Crystal & Space group & Theory & Result & expt. \\
\hline
TiVO4 & C2/m, #12 & r2SCAN+U & ρ 3.84 g/cm^3; decomposition energy (negative if stable) 5 meV atom⁻¹ & - \\
AlF3 & P6322 & r²SCAN & ρ 3.59 g/cm^3; decomposition energy (negative if stable) 51 meV atom⁻¹; cohesive energy 5.38 eV atom⁻¹ & AlF3 (R-3c): density = 3.197 g/cm³ (293 K), cohesive energy = 510 kcal/mol (298 K) \\
Hf2Mo2N & P3, #143 & r²SCAN & ρ 12.03 g/cm^3; decomposition energy (negative if stable) 61 meV atom⁻¹; cohesive energy 6.57 eV atom⁻¹; D(EF) 0.40 per eV per atom & - \\
SrNbWO6 & P-1, #2 & r²SCAN & ρ 6.53 g/cm^3; decomposition energy (negative if stable) 49 meV atom⁻¹; cohesive energy 6.52 eV atom⁻¹; D(EF) 0.16 per eV per atom & - \\
Sc4Si3 & Cmcm & r²SCAN & ρ 3.30 g/cm^3; decomposition energy (negative if stable) 67 meV atom⁻¹; cohesive energy 5.07 eV atom⁻¹; D(EF) 0.56 per eV per atom & - \\
PtInSi2 & P-1, #2 & r²SCAN & ρ 8.13 g/cm^3; decomposition energy (negative if stable) 69 meV atom⁻¹; cohesive energy 4.68 eV atom⁻¹; D(EF) 0.29 per eV per atom & - \\
MnFeAl3Si & P42/mnm, #136 & r²SCAN & ρ 4.93 g/cm^3; decomposition energy (negative if stable) 63 meV atom⁻¹; cohesive energy 4.11 eV atom⁻¹; D(EF) 0.14 per eV per atom & - \\
SrHfPtAu2 & Pnma, #62 & r²SCAN & ρ 12.24 g/cm^3; decomposition energy (negative if stable) 195 meV atom⁻¹; cohesive energy 4.91 eV atom⁻¹; D(EF) 0.46 per eV per atom & - \\
Sc6ReAs2 & P-62m & r²SCAN & ρ 5.47 g/cm^3; decomposition energy (negative if stable) -10 meV atom⁻¹; cohesive energy 4.95 eV atom⁻¹; D(EF) 0.68 per eV per atom & - \\
Li15PdTe8 & F-43m & r²SCAN & ρ 3.75 g/cm^3; decomposition energy (negative if stable) 54 meV atom⁻¹; cohesive energy 3.00 eV atom⁻¹; D(EF) 0.26 per eV per atom & - \\
Zr2S5 & R-3m, #166 & r2SCAN+rVV10 & ρ 3.43 g/cm^3; decomposition energy (negative if stable) 110 meV atom⁻¹; cohesive energy 5.39 eV atom⁻¹; D(EF) 0.11 per eV per atom & Zr2S5 (phase not stated): density = 4.1 g/cm³ \\
ScTaO3S & P-1, #2 & r2SCAN+rVV10 & ρ 6.27 g/cm^3; decomposition energy (negative if stable) 98 meV atom⁻¹; cohesive energy 6.97 eV atom⁻¹ & - \\